Task: estimate the r2SCAN result for a neutral Sn vacancy defect (next to 5 S and 1 Te) in a sheet of ordered SnS1.5Te0.5 (36-atom host supercell, chemical potentials taken from the elemental phases).
Answer: defect formation energy 2.35 eV

Task: estimate the HSE06 result for Sn substituting for In (site 1 of 3) in In3GaAl3P7 in R3m (1 in 9).
Answer: calculated widest DOS gap near the Fermi level EF 1.680 eV and calculated energy gap between occupied and unoccupied states 0.000 eV

Task: estimate the HSE06+D3(BJ) result for a Sb-on-S substitution (site 1 of 2) in 4Hb-TaS2 (1 out of 24).
Answer: near-Fermi-level density of states (DOS, window half-width ≈ 0.4 eV) 0.392 states/eV per atom

Q: What does HSEsol give for Al3Pt2 in P-3m1, no. 164?
A: The near-Fermi-level density of states (DOS, window half-width ≈ 0.4 eV) is 0.154 states/eV per atom.

Task: estimate the r2SCAN result for GaSc2YO in Cmcm, no. 63.
Answer: transverse elastic wave velocity in the polycrystal 3.590 km/s and Debye temperature (elastic) 450.7 K

Q: What does r2SCAN give for V3Ti(1 1 0) in Cmcm, no. 63 (film 9.9 angstroms in thickness)?
A: The near-Fermi-level density of states (DOS, window half-width ≈ 0.2 eV) is 1.352 states/eV per atom.

Q: What does PET-OMAD-S (machine-learned potential) give for BiYLa2Te2 in C2, no. 5?
A: The Debye temperature (elastic) is 151.5 K.

Q: What does r2SCAN give for Sc2PdZn6 in C2/m?
A: The length of lattice vector a is 9.012 Å, the unit-cell parameter b is 5.623 Å, the c lattice constant is 5.793 Å, the crystal density is 6.696 g/cm³, the mean distance to the closest neighbouring atom is 2.569 Å and the conventional unit cell angle β is 95.97 °.